[hybrid DFT (HSE06)] TiRhAs (No. 216), (110)-oriented surface, slab thickness = 4.1 Å: calculated lowest direct band-gap energy E_dir = 1.073 eV
[sX-LDA] Fr2NaAlCl6 (Fm-3m), (110) surface, 14.6 Å film: calculated lowest direct band-gap energy E_dir = 4.445 eV